Simulation summary

Q: What does transition-state theory on rev-vdW-DF2//r²SCAN+rVV10 (no better than guessing on published processes) give for the initial uptake of methoxo(methyl)bis(methylcyclopentadienyl)hafnium after the inhibitor butanal (100 Pa; a full layer wherever it stays) on bare W(110) versus amorphous Si<sub>3</sub>N<sub>4</sub> with surface densities of 4.3 nm⁻² NH<sub>2</sub> and 4.3 nm⁻² NH (precursor partial pressure 10 Pa) (remark: this method missed its lab check on sticking probabilities; first steps on ideal surfaces, not a film's selectivity; one patch of a glass that a learned potential made; the slab has a lower form; this approach missed its lab check on selectivity; uptake on W(110) may be too high)?
A: The log10 uptake rate on W(110) minus log10 uptake rate on Si<sub>3</sub>N<sub>4</sub> at 150 °C is -12.0, the log10 uptake rate on W(110) minus log10 uptake rate on Si<sub>3</sub>N<sub>4</sub> at 250 °C is -9.6 and the log10 uptake rate on W(110) minus log10 uptake rate on Si<sub>3</sub>N<sub>4</sub> at 350 °C is -7.9.